According to hybrid DFT (HSE06), Ca-site Ti (site 3 of 3) in 5H-CaAlSi (1-in-15 replacement) has a substitution energy of 1.32 eV.